{"compound": "Ag2H2OTe", "space_group": "#6", "method": "GGA-PBEsol", "mean distance from the Ag site to its first shell of neighbours [Å]": 2.489}
{"compound": "cristobalite-type boron orthophosphate", "space_group": "#82", "method": "MACE-MPA-0+D3(BJ) (machine-learned potential)", "remark": "without LO-TO splitting", "top optical phonon [cm⁻¹]": 1082}
{"compound": "ScInAl2O6", "space_group": "R3", "method": "MACE-MPA-0 (machine-learned potential)", "elastic constant C44 [GPa]": 92.41, "Poisson's ratio (Hill average)": 0.261, "longitudinal speed of sound in a polycrystal [km/s]": 7.734, "transverse speed of sound in a polycrystal [km/s]": 4.401, "elastic Debye temperature [K]": 669.4}
{"compound": "Ru2CuAl6", "space_group": "#12", "method": "optB88-vdW", "lowest optical phonon at the zone centre (negative if imaginary) [cm⁻¹]": 106.0}
{"compound": "beta-tin(II) selenide", "system": "under biaxial strain of -0.75% in the (010) plane", "method": "LAK", "mean electron mass [electron masses]": 0.21}
{"compound": "Sr4Bi2PN", "space_group": "#38", "method": "PET-MAD-S 1.6 (machine-learned potential)", "volume [Å³ per atom]": 31}
{"compound": "rock-salt vanadium(IV) carbide", "system": "under biaxial strain of -2% in the (001) plane", "method": "PET-OMat-S (machine-learned potential)", "lowest optical phonon at the zone centre (negative if imaginary) [cm⁻¹]": 565.5}
{"compound": "Ge2Si", "space_group": "#119", "system": "ε_biax = +2% in the (001) plane, all other strains zero", "method": "GFN1-xTB (tight binding)", "calculated band gap [eV]": 0.3}
{"compound": "HgPbSeTe", "space_group": "R3m", "method": "PET-MAD-S 1.6 (machine-learned potential)", "remark": "without LO-TO splitting", "top optical phonon [cm⁻¹]": 148}
{"compound": "HfS2", "system": "sheet, +3% uniaxial strain in its plane, at right angles to a shortest lattice vector, other dimensions held", "method": "MACE-MPA-0 (machine-learned potential)", "energy relative to the unstrained cell [meV/atom]": 8.071, "uniaxial stress, positive in tension [N/m]": 2.145}
{"compound": "Ca3Ag3As2P", "space_group": "#189", "method": "PET-OMat-S+D3(BJ) (machine-learned potential)", "volume [Å³ per atom]": 20}
{"compound": "MnCoNi6", "space_group": "P4/mmm", "method": "GGA-PBEsol", "volume [Å³ per atom]": 11}
{"compound": "PbCaTi2O6", "space_group": "#123", "method": "GGA-PBEsol", "calculated smallest direct gap [eV]": 1.539}
{"compound": "MgZn5S6", "space_group": "R3", "method": "MACE-MPA-0 (machine-learned potential)", "lowest optical phonon at the zone centre (negative if imaginary) [cm⁻¹]": 72.29}
{"compound": "Co3NiSi4", "space_group": "R3", "system": "-3% biaxial strain in the (0001) plane, other dimensions held", "method": "GFN1-xTB (tight binding)", "energy relative to the unstrained cell [meV/atom]": 27.88, "mean in-plane stress, positive in tension [GPa]": -14.14}
{"compound": "TiPt3SSe7", "space_group": "#6", "system": "P = 4 GPa", "method": "PBE+D3(BJ)", "remark": "doubtful", "density of states within about 0.4 eV of the Fermi level [states/eV per atom]": 0.266}